{"compound": "Sr2Cu4AlSi3", "space_group": "P-4m2", "method": "DFT-r2SCAN", "spectral reflectance R(λ) at 450 nm [%]": 35, "spectral reflectance R(λ) at 550 nm [%]": 49, "spectral reflectance R(λ) at 633 nm [%]": 55, "spectral reflectance R(λ) at 650 nm [%]": 56}
{"compound": "MgAg2Au2", "space_group": "C2/m", "method": "DFT-r2SCAN", "imaginary dielectric function ε_2 (interband only) at 0.5 eV": 32, "imaginary dielectric function ε_2 (interband only) at 0.75 eV": 26, "imaginary dielectric function ε_2 (interband only) at 1 eV": 29, "imaginary dielectric function ε_2 (interband only) at 1.25 eV": 15, "imaginary dielectric function ε_2 (interband only) at 1.5 eV": 11, "imaginary dielectric function ε_2 (interband only) at 2 eV": 4.7}
{"compound": "Y3Mg3CuAu2", "space_group": "P-62m", "method": "DFT-r2SCAN", "elastic stiffness constant C11 [GPa]": 101, "elastic stiffness constant C12 [GPa]": 49.9, "elastic stiffness constant C13 [GPa]": 64.8, "elastic stiffness constant C33 [GPa]": 91.9, "elastic stiffness constant C44 [GPa]": 41.9}
{"compound": "CaY5In6", "space_group": "Immm", "method": "DFT-r2SCAN", "atomic volume [Å3/atom]": 26.7}
{"compound": "Sr2Cu3O5", "space_group": "Immm", "method": "DFT-r2SCAN", "mean Bader charge on strontium atoms [e]": 1.58, "mean Bader charge on copper atoms [e]": 1.06, "mean Bader charge on oxygen atoms [e]": -1.27}
{"compound": "triclinic C18H8BrClF2O3", "space_group": "P-1", "method": "r²SCAN+rVV10", "conduction-band effective mass at 3° from the a axis [m0]": 0.72, "effective electron mass at 6° to the b* axis [m0]": 3.7}
{"compound": "triclinic C11H14AuCl4NOS", "space_group": "P-1", "method": "r²SCAN+rVV10", "closest Au–Cl contact distance [angstrom]": 2.29}
{"compound": "Ba3EuIr2O9", "space_group": "C2/c", "method": "DFT-r2SCAN", "mean Bader charge on barium atoms [e]": 1.61, "mean Bader charge on europium atoms [e]": 1.97, "mean Bader charge on iridium atoms [e]": 1.83, "mean Bader charge on oxygen atoms [e]": -1.16}